{"compound": "the aqueous cleavage of the Ge-Ge bond of Ge(OGeH3)3-GeH3 (a cluster model of germanium under its native oxide) by HF", "system": "3 further explicit waters, etchant at 1 mol/L, associative path", "method": "PBE0-D3(BJ)/SMD//B3LYP-D4", "remark": "this method missed its lab check; the change with temperature is unreliable; ωB97M-V's barriers for Ge and SiGe are far above those from measured etch rates", "log₁₀(k_TST/s⁻¹) per bond (80 °C, [etchant] = 1 M)": -12.0}
{"compound": "short-circuited VN(001)/wurtzite Al0.67Sc0.33N(0001)/VN(001) capacitor", "system": "thickness = 8 cation planes, lower-concentration cation in ordered zigzag chains, misfit strain applied to the rock-salt VN electrodes, abrupt interfaces and a single domain assumed", "method": "r²SCAN+rVV10", "remark": "not checked against measurements", "normalized out-of-plane polarization P/P_bulk in the middle of the film [%]": 94}
{"compound": "amorphous SiO2 with an OH coverage of 4.1 nm⁻²", "system": "etch step (*O)3SiF + HF(g) → (*O)2SiF2 + *OH (HF breaking the Si-O back bond), Si site with initial d(Si–F) = 1.58 Å and d(Si–O) = 1.60, 1.61, 1.63 Å, 1.45 nm² supercell", "method": "ωB97M-V//r²SCAN+rVV10", "remark": "r2SCAN+rVV10 missed its lab check on barriers; one patch of a glass that a learned potential made; one site of one small amorphous model; the reference surface relaxed to a lower form; the surface is metastable, as it has a lower form", "Ea from the adsorbed state [eV]": 1.42}
{"compound": "reaction Ta(N(CH3)2)5(NH2)* → Ta(HN(CH3)2)(N(CH3)2)4(NH)* on N-terminated ε-TaN(10-11)", "method": "harmonic transition-state theory on optB88-vdW//rev-vdW-DF2", "remark": "the same calculation in rev-vdW-DF2 missed its lab check on barriers; only an estimate, as no saddle converged; further bonds break past the saddle", "log10 kf(200 °C) in s⁻¹": -2.1, "log10 kf(300 °C) in s⁻¹": 0.4, "log10 kf(400 °C) in s⁻¹": 2.1, "log10 kr (s⁻¹) for the reverse reaction at 300 °C": -2.0}
{"compound": "BN", "space_group": "F-43m", "system": "Co on B's site, charge +1, spin 1/2, about Cs symmetry, nucleus: B with 4 N at 1.55 to 1.56 Å, 2.65 Å from the atom with the most spin, mean of 2 alike", "method": "PBEsol on HSE06 geometries", "isotropic hyperfine parameter a for ¹¹B [MHz]": 5.09, "A_dip(¹¹B) (A∥ = A_iso + 2A_dip) [MHz]": 1.26, "nuclear quadrupole coupling constant of ¹¹B [MHz]": 0.33, "net spin within the atom's Voronoi cell [electrons]": 0.007}
{"compound": "hydroxylated (0001) slab of wurtzite ZnO (bridging OH: 5.6 nm⁻²)", "system": "Cl atom (in ClHOSn; bonded to Sn) of the adsorbed product of the step O-SnCl3* + H2O → O-SnCl2(OH)* + HCl (earlier: SnCl4 binds at O-H and loses Cl as HCl), at a coverage of 0.92/nm²", "method": "r²SCAN ΔSCF on r²SCAN+rVV10 geometries", "remark": "not checked against measurements; the slab has an unscreened polarization field; the product may have lower forms", "initial-state component of the Cl 2p3/2 binding energy shift with respect to Cl bound to Sn in gaseous SnCl4 [eV]": -2.92}
{"compound": "gas-phase MoCl4 + GeH3 abstraction product complex before separation into MoCl3 and GeH3Cl", "system": "spin quartet", "method": "r²SCAN-D4//ωB97X-D3(BJ)", "remark": "not checked against measurements", "H − H(separated reactants) at 298 K [kJ/mol]": -72.8}
{"compound": "amorphous In-Ga-Zn oxide (In:Ga:Zn = 3:1:1)", "system": "O atom (bonded to 2 In and 1 Ga; to 3 In and 1 Ga without the defect; 2.32 Å from the defect) at an O vacancy (charge +2; the missing O was bonded to 2 In and 1 Ga; nearest metals Ga at 2.1 Å, In at 2.2 Å, In at 2.3 Å, In at 3.1 Å and Zn at 3.4 Å)", "method": "LAK on r²SCAN geometries", "remark": "such values missed their lab check; a learned potential made the glass", "nuclear quadrupole coupling constant C_Q of ¹⁷O [MHz]": 4.60}
{"compound": "oxygen-substituted layered hexagonal Al0.75Sc0.25N, held flat, with O on 6.25% of anion sites and charge-compensating vacancies on 2.08% of cation sites", "system": "Al35Sc12N45O3 SQS supercell, one configuration, coherent with wurtzite (0001) at -2% biaxial strain", "method": "DFT (r2SCAN)", "remark": "not checked against measurements", "cell parameter a [Å]": 3.160, "c [Å]": 4.607}
{"compound": "cubic boron arsenide", "system": "point defect Mn(B), each chemical potential set to the energy per atom of the pure element", "method": "r²SCAN with HSE06 band edges", "remark": "not checked against measurements", "energy of defect formation with the Fermi level at the gap centre [eV]": 2.37, "energetically most favorable charge state, Fermi level halfway between VBM and CBM [e]": 0.00}
{"compound": "hydroxylated α-Al2O3(0001) termination with 15.3 μ-OH/nm²", "system": "B atom (in BCl; bonded to Cl, and to 3 O of the surface) of the adsorbed product of the step O-H* + O-BCl2* → (O)2BCl* + HCl (earlier: BCl3 binds at O-H and loses Cl as HCl), at a coverage of 0.73/nm²", "method": "r²SCAN ΔSCF on r²SCAN+rVV10 geometries", "remark": "its lab check passed, but had no case like this; the product may have lower forms", "B 1s core-level binding energy (CLBE, from the surface's pre-adsorption vacuum level, aligned to one measured peak) [eV]": 196.65}
{"compound": "SrTiO3 in the amorphous state", "system": "reaction Sr-O + H2 → Sr-H + H-O of one molecule with one Sr-O bond, at one 2.55 Å bond picked for a low transition state, with the attacked Sr bonded to 8 O, and the leaving O to 2 Ti and 2 Sr at angles of 99°, 118° and 155° to the bond, in the product", "method": "r²SCAN+rVV10", "remark": "a learned potential made the glass; other bonds change too; reducing the cations instead may be far more favourable; the attacked bond doesn't fully break", "internuclear distance r between the attacked strontium and the leaving oxygen [Å]": 2.75, "Sr–H attack distance (target atom to the attacking atom of the molecule) [Å]": 2.43, "H(attacking)–H(transferred) distance [Å]": 2.91, "O···H distance (leaving atom to transferred atom) [Å]": 0.99}